First-principles data

TbPdGa [No. 62] was studied in r²SCAN, where its formation enthalpy equals -1.0 eV per atom.
Within r2SCAN+rVV10, the (010) surface of Rb2TiO3 [Cmce] is found to have an E_vac − E_VBM of 4.0 eV.
Within r²SCAN, RbCuIn6 [P4/mmm] is found to have a modulus of rigidity (G) of 20 GPa and a Young's modulus of 51 GPa.
Within r²SCAN, Na5SbO5 [No. 12] is found to have a formation enthalpy of -1.7 eV per atom.